Computed values

Zn₂AuY₂ in C2/m; DFT (r2SCAN); free-carrier plasma frequency: 3.32 eV; Fermi-surface rms average of vF: 3.38 ×10⁵ m/s; ρ·λ: 16.2 ×10⁻¹⁶ Ω m²; minimum plasma frequency: 2.51 eV; ωp,max: 4.00 eV; product of resistivity and electron mean free path along the most favourable axis: 12.0 ×10⁻¹⁶ Ω m²
ZnCu₅ in Amm2; DFT (r2SCAN); free-carrier plasma frequency: 8.01 eV; Fermi-surface rms average of vF: 10.1 ×10⁵ m/s; ρ·λ: 8.06 ×10⁻¹⁶ Ω m²; minimum plasma frequency: 7.60 eV; ωp,max: 8.57 eV; product of resistivity and electron mean free path along the most favourable axis: 7.48 ×10⁻¹⁶ Ω m²
Cu₃IrSc₄ in P4/mmm; DFT (r2SCAN); free-carrier plasma frequency: 4.66 eV; Fermi-surface rms average of vF: 4.75 ×10⁵ m/s; ρ·λ: 11.2 ×10⁻¹⁶ Ω m²; minimum plasma frequency: 4.50 eV; ωp,max: 4.74 eV; product of resistivity and electron mean free path along the most favourable axis: 10.8 ×10⁻¹⁶ Ω m²
TlCr2Br6 in P-31m; r2SCAN+U+rVV10; free-carrier plasma frequency: 0.51 eV; Fermi-surface rms average of vF: 1.01 ×10⁵ m/s; ρ·λ: 202 ×10⁻¹⁶ Ω m²; minimum plasma frequency: 0.51 eV; ωp,max: 0.52 eV; product of resistivity and electron mean free path along the most favourable axis: 197 ×10⁻¹⁶ Ω m²
RhBa₈N₂ in C2/m; r2SCAN+rVV10; free-carrier plasma frequency: 0.97 eV; Fermi-surface rms average of vF: 2.04 ×10⁵ m/s; ρ·λ: 115 ×10⁻¹⁶ Ω m²; minimum plasma frequency: 0.85 eV; ωp,max: 1.15 eV; product of resistivity and electron mean free path along the most favourable axis: 88.1 ×10⁻¹⁶ Ω m²
Al₃Zn₈Ba₃ in Immm; DFT (r2SCAN); free-carrier plasma frequency: 3.58 eV; Fermi-surface rms average of vF: 4.92 ×10⁵ m/s; ρ·λ: 19.8 ×10⁻¹⁶ Ω m²; minimum plasma frequency: 2.71 eV; ωp,max: 4.48 eV; product of resistivity and electron mean free path along the most favourable axis: 13.0 ×10⁻¹⁶ Ω m²
Au₄CaBa₅ in C2/m; DFT (r2SCAN); free-carrier plasma frequency: 2.15 eV; Fermi-surface rms average of vF: 3.35 ×10⁵ m/s; ρ·λ: 37.7 ×10⁻¹⁶ Ω m²; minimum plasma frequency: 1.97 eV; ωp,max: 2.39 eV; product of resistivity and electron mean free path along the most favourable axis: 30.0 ×10⁻¹⁶ Ω m²
Ni₂YB₂ in C2/c; DFT (r2SCAN); free-carrier plasma frequency: 3.44 eV; Fermi-surface rms average of vF: 3.48 ×10⁵ m/s; ρ·λ: 15.8 ×10⁻¹⁶ Ω m²; minimum plasma frequency: 2.58 eV; ωp,max: 4.03 eV; product of resistivity and electron mean free path along the most favourable axis: 12.1 ×10⁻¹⁶ Ω m²